Calculated properties

ZnAl₂CGe (space group #156) | DFT (PBE) | formation energy 0.28 eV per atom
SnHg₃Se₂Te₂ (space group #12) | MACE-MPA-0 (machine-learned potential) | formation energy -0.16 eV per atom
moissanite-6H (SiC), started as P63mc | SevenNet-0+D3(BJ) (machine-learned potential) | formation energy -0.33 eV per atom [measured: formation enthalpy -65.2 kJ/mol (6H, 298 K)]
Pb3Al (space group P-6m2) | SevenNet-l3i5 (machine-learned potential) | formation energy 0.13 eV per atom
BaFeV₃O₁₀ (space group #2) | PBE+U | formation energy -2.38 eV per atom
HfWTe₈ (space group #89) | MACE-MPA-0 (machine-learned potential) | formation energy -0.30 eV per atom
TiMoCN (space group #160) | PET-MAD-S 1.6 (machine-learned potential) | formation energy -0.89 eV per atom
ordered InP₀.₅As₀.₅ (space group #6) | revPBE (remark: doubtful: it includes the strain energy of another functional's geometry) | formation energy -0.22 eV per atom
LiTiO₂ (space group #160) | SevenNet-0 (machine-learned potential) | formation energy -2.60 eV per atom
CdSi₂ (space group #166) | DFT (PBEsol) | formation energy 0.26 eV per atom
W₃Mn (space group #166) | PET-OMat-S (machine-learned potential) | formation energy 0.10 eV per atom
Na₄SrS₂F₂ (space group #123) | PBE+D4 | formation energy -1.81 eV per atom